Calculated properties

- W4VTiN6 (Pm), neutral nitrogen vacancy defect (Va(N)) (site 1 of 6), 24 atoms/cell: PBEsol+DMFT largest screened d-shell local moment in the paramagnetic phase 0.221 μ_B, maximum short-time (τ = 0) d-shell moment 1.754 μ_B
- Au6Pd2Hf(100) surface (C2/m), 11.7 Å slab: DFT (r2SCAN) electron work function 4.61 eV
- Ga3PtBa (I4mm), neutral gallium vacancy defect (VGa) (4-fold site), 25 atoms/cell: DFT-PBEsol DOS near EF (about ±0.4 eV) 0.516 states/eV per atom
- VPt3S2Se6, Rh substituting for Pt (site 3 of 3) in a sheet, 16.7% Rh: HISS valence band maximum below the vacuum level 6.16 eV
- GaZnAg2Sc4(11-20) surface (R-3m), 11.8 Å slab: r2SCAN+SOC electron work function 3.85 eV
- MnCaSb2(100) surface (P4/nmm), 10.7 Å slab: DFT-PBEsol (remark: not the ground state) electron work function 4.04 eV
- Ga5BAs6 (P1), sulfur incorporated on the arsenic sublattice (SAs) (site 5 of 6), 1 of 24 replaced: hybrid DFT (HSE06) computed widest gap in the density of states around EF 0.927 eV, computed highest occupied to lowest unoccupied eigenvalue gap 0.000 eV
- TiNb2Ta2C5 (R3m), neutral antisite tantalum on the niobium sublattice (TaNb) (site 1 of 2), 40-atom simulation cell, with respect to the elemental phases: DFT-PBEsol formation energy -0.12 eV
- Mo2FeKO8(10-10) surface (P-3m1), 14.8 Å slab: DFT (r2SCAN) (remark: doubtful: two programs disagree under PBEsol) maximum site-projected spin moment 4.068 μ_B
- Ba2SrCa (P4mm): DFT-PBEsol mean atomic volume 51.8 A^3/atom
- scheelite VErO4(001) surface, 5.5 Å slab: DFT (r2SCAN) conduction band minimum below the vacuum level 4.76 eV
- MoHfSi(10-10) surface (P-62m), 6.1 Å slab: hybrid DFT (HSE06) DOS near EF (about ±0.2 eV) 0.579 states/eV per atom
- Al5Ga3Sb8 (R3m): DFT-PBEsol computed widest gap in the density of states around EF 0.502 eV, computed highest occupied to lowest unoccupied eigenvalue gap 0.502 eV
- InTi2S(11-20) surface (R3m), 8.4 Å slab: hybrid DFT (HSE06) DOS near EF (about ±0.2 eV) 0.477 states/eV per atom
- VTi3Ge4Si4 (C2), neutral antisite silicon on the germanium sublattice (Si(Ge)) (next to 3 Ge, 2 Si, 2 Ti and 3 V), 36 atoms/cell: HSE12 DOS near EF (about ±0.4 eV) 0.219 states/eV per atom
- Fe14ZnGe (Cmmm), neutral Fe vacancy (site 5 of 6), 32-atom cell: DFT (r2SCAN) DOS near EF (about ±0.4 eV) 0.639 states/eV per atom, spin polarisation near the Fermi level -49.97 %, net spin magnetic moment per cell 71.24 μ_B, maximum site-projected spin moment 2.927 μ_B